First-principles data

[HSE06 ΔSCF on r2SCAN+rVV10 geometries] α-cristobalite SiO2(101) surface with 2.4 OSi(CH3)3 and 2.4 OH groups per nm², Si atom (in a molecule with no bond to the surface; bonded to 3 O and C) of intact adsorbed SiPh(OMe)3, surface coverage 0.61 nm⁻² (remark: its lab check passed, but had no case like this; one of several forms of this termination): core-level Si 2p3/2 binding energy (from the vacuum level of the adsorbate-free surface, calibrated to one measured line) = 107.03 eV, core-level Si 2p3/2 binding-energy shift (relative to the substrate's own line) = -0.84 eV
[LAK on r2SCAN geometries] amorphous In-Ga-Zn oxide (In:Ga:Zn = 2:3:1), Ga atom (bonded to 4 O; 3.01 Å from the defect) at interstitial H (charge -1; as H on metal; nearest metals Ga at 1.6 Å, Ga at 2.3 Å, Ga at 2.5 Å, Ga at 2.7 Å and Ga at 3.0 Å) (remark: such values missed their lab check; a learned potential made the glass; usually not the lowest form at this charge; the sign means little, as η is near 1): quadrupole coupling C_Q of ⁷¹Ga = 8.3 MHz
[rev-vdW-DF2] CO* → C* + O* at the Al/Co-terminated CoAl(110) surface covered beforehand by 6.6 CO per square nanometre, simulation cell of 0.91 nm² in the surface plane (remark: not checked against measurements; the layer rearranges into a higher form than its reference, and a lower one may exist): reaction energy (each species adsorbed separately) = -0.09 eV
[PBE0-D3(BJ)//ωB97X-D3(BJ)] gas-phase dissociative ionization e⁻ + BMe2(acac) → BMe2 + acac⁺ (rearranged) + 2 e⁻, acac: acetylacetonato (remark: not checked against measurements): thermochemical threshold energy at 0 K = 13.85 eV